Computed values

crystal & symmetry & system & method & remark & result \\
\hline
B$_{2}$H$_{6}$ adsorbed on amorphous Si$_{3}$N$_{4}$ (NH$_{2}$: 4.3 nm⁻², NH: 4.3 nm⁻²) & - & coverage 0.86 per nm², reacted: 1 of its B on 1 N, rearranged, and in the adsorbate 1 B-H bond opened & ωB97M-V//r²SCAN+rVV10 & not checked against measurements; one small patch, and a learned potential made the glass; the surface is metastable, as it has a lower form; other products may be lower & reactive adsorption energy from the gas (negative if exothermic) -1.02 eV \\
clean copper (111) surface & - & ordered monolayer of the phosphonic acid C2H7O3P (R-PO(OH)2 → RPO3H* + ½ H2, R = ethyl), 4.55 molecules per nm², 1 per cell & rev-vdW-DF2 & - & mean number of surface anchoring bonds 3 per molecule; average distance from the adsorbate's O to the surface Cu atoms it is bonded to 2.18 Å \\
a-SiO$_{2}$ with Si-CH$_{3}$ species at an areal density of 4.1 nm⁻² & - & etch step (*O)3Si(CH3) + HF(g) + H2O(g) → (*O)2SiF(CH3) + *OH + H2O(g) (HF breaking the Si-O back bond, with H2O as the proton's relay), at the Si that starts bonded to O at 1.61, O at 1.64, O at 1.66 and C at 1.84 Å, whose 1.66 Å bond breaks, 1.45 nm² cell & r²SCAN+rVV10 & one patch of a glass that a learned potential made; one site of one small amorphous model & Si-F distance at the transition state (a bond that the reaction forms) 1.79 Å; O-H distance at the transition state (a bond that the reaction forms, shorter of two) 1.02 Å; O-H distance at the transition state (a bond that the reaction forms, longer of two) 1.32 Å; fluorine–hydrogen separation in the transition state for the bond that breaks 1.52 Å; oxygen–hydrogen separation in the transition state for the bond that breaks 1.13 Å; silicon–oxygen separation in the transition state for the bond that breaks 1.83 Å \\
Ir(111) with a quarter monolayer of O adsorbed at fcc hollows in a (2×2) pattern & - & C atom (in C3H9Si; bonded to 3 H and Si; one of 3 alike) of reacted SiHMe3 (split into C3H9Si (on O) and H (on O)), coverage 0.98 per nm² & r²SCAN+rVV10 & other products may be lower & shortest C-H bond distance 1.09 Å; distance from C to its farthest bonded H neighbor 1.10 Å; C–Si bond length 1.85 Å; perpendicular height above the outermost heavy atom of the adsorbate-free substrate 2.1 Å \\
gaseous Hf(SiClF2)Cl3 & - & - & ωB97X-D3(BJ) & - & permanent dipole moment 0.46 D \\
the gas-phase dissociative electron attachment e⁻ + Ti(NH2)(NMe2)2 → Ti(NH2)(NMe2)⁻ + NMe2 & - & - & PBE0-D3(BJ)//ωB97X-D3(BJ) & not checked against measurements & reaction threshold energy from thermochemistry at 0 K 3.17 eV \\
Si & - & complex of a carbon interstitial defect and a fluorine interstitial defect, charge 0, spin 1/2, about Cs symmetry, nucleus: C with 3 Si at 1.79 to 1.87 Å, part of the defect and with the most spin & HSE06 & sensitive to the k-mesh & carbon-13 contact hyperfine coupling 59.2 MHz; ¹³C anisotropic hyperfine parameter b (A∥ = a + 2b) 51.2 MHz; Voronoi spin population of the atom 0.586 electrons; s-orbital spin population in the atom's PAW sphere 0.018 electrons; PAW-sphere p spin population of the atom 0.290 electrons \\
CdTe & F-43m & substitutional Na solute on the Cd site at a coherent (111) twin boundary, a rotation twin, charge -1 & PBEsol on r²SCAN geometries & not checked against measurements & dopant segregation energy at the site closest to the fault plane, taken from the side of the polar fault with the lower dopant energy, negative values meaning segregation is favored -0.013 eV \\
an intermediate of the gas-phase ligand exchange ScBr3 + AlH(CH3)2 → ScHBr2 + Al(CH3)2Br & - & singlet, with both the old and the new bonds & PBE0-D3(BJ)//ωB97X-D3(BJ) & not checked against measurements & enthalpy relative to the separated reactants at 298 K -157.6 kJ/mol \\
one Pt atom on free-standing graphene bearing a double vacancy with 4 rim substitutions alternating between N and O & - & - & r²SCAN+rVV10 & not checked against measurements; a trap on the path costs more to leave; leaving the opening costs more; this method shows no barrier at that structure & through-plane migration barrier across the sheet from the landing site -0.04 eV \\
dmap adsorbed on Ni/Si-terminated NiSi(010) (axes b < a < c) & - & dmap: 1-dimethylamino-2-propoxide & rev-vdW-DF2 & this method missed its lab check & formation energy with CH$_{4}$(g), H$_{2}$O(g), NH$_{3}$(g) and H$_{2}$(g) as reference species 2.33 eV \\
gaseous SnHI2 & - & name: hydridodiiodotin & ωB97X-D3(BJ) & - & net atomic charge of tin in the Hirshfeld scheme 0.30 e; net atomic charge of hydrogen in the Hirshfeld scheme -0.06 e; partial charge per I atom (Hirshfeld) -0.12 e; Hirshfeld spin population on the Sn atom 0.59; Hirshfeld spin population on the H atom 0.10; Hirshfeld spin population per I atom 0.15 \\